First-principles data

1. phenol adsorbed on Ru(0001), with a quarter layer of O in hcp hollows (2×2), non-dissociative adsorption, θ = 0.99 nm⁻²: r2SCAN+rVV10 shortest bond from adsorbate C to surface Ru 2.20 Å, shortest hydrogen bond (O-H···O, from the adsorbate's H to the acceptor) 1.87 Å, largest change in C-C bond length on adsorption 0.055 Å, largest change in C-O bond length on adsorption -0.015 Å, largest change in O-H bond length on adsorption 0.012 Å